First-principles data

Zr4NiPt3Ge4 (space group Pm), +3% uniaxial strain along [010] / MS-B86bl / density of states within about 0.4 eV of the Fermi level 0.358 states/eV per atom
Cs4AsI (space group R-3m, no. 166) / optPBE-vdW / density of states within about 0.4 eV of the Fermi level 0.661 states/eV per atom
tantalum tungsten selenide (TaW3Se8) (space group P-6m2, no. 187), under biaxial strain of +1.6% in the (0001) plane / r2SCAN+rVV10 / density of states within about 0.4 eV of the Fermi level 0.196 states/eV per atom
calcium tungsten oxide (CaWO3) (space group P21/c, no. 14) / SCAN+rVV10 / density of states within about 0.4 eV of the Fermi level 0.261 states/eV per atom
Ta2PtSiGe (space group I4/m) / DFT (PBEsol) / density of states within about 0.4 eV of the Fermi level 0.504 states/eV per atom
calcium copper silicide (CaCu3Si2) (space group P63/mmc, no. 194) / r2SCAN meta-GGA / density of states within about 0.4 eV of the Fermi level 0.324 states/eV per atom / energy relative to the P6/mmm structure -35.91 meV/atom
tantalum niobium molybdenum carbide (TaNb2MoC4) (space group P1, no. 1), Cm ordered phase / DFT (PBEsol) (remark: doubtful: the cells may differ in a second way, such as a distortion that only some of them made, so their differences needn't come from the stated change) / density of states within about 0.4 eV of the Fermi level 0.334 states/eV per atom / energy relative to the C2/m order -1.065 meV/atom
iron nitride (Fe3N2) (space group I4/mmm, no. 139), collinear AFM, moments changing sign from one (110) plane to the next / PBEsol+SOC / density of states within about 0.4 eV of the Fermi level 1.079 states/eV per atom / largest spin moment on one atom 2.464 μB / largest orbital moment on one atom, in size 0.045 μB
NaPdAu3C6N6 (space group P312, no. 149), pressurized to 12 GPa / DFT (PBEsol) (remark: doubtful: the average over energy may be far from the value at the Fermi level itself, and can even change the other way) / density of states within about 0.4 eV of the Fermi level 0.332 states/eV per atom
manganese distannide (space group I4/mcm, no. 140), 120° spiral spin structure / AM05 / density of states within about 0.4 eV of the Fermi level 0.934 states/eV per atom / largest spin moment on one atom 1.949 μB / energy relative to the parallel start 161.5 meV per Mn atom; vs lab value: MnSn2 (tetragonal, I4/mcm): ordered moment = 2.3 μB (for Mn, neutron diffraction)
intermetallic TiBi4 (space group Ibam, no. 72) / HSE06+D3(BJ) / density of states within about 0.4 eV of the Fermi level 0.455 states/eV per atom
CaCdCu4O6 (space group Pmm2) / GAM / density of states within about 0.4 eV of the Fermi level 0.311 states/eV per atom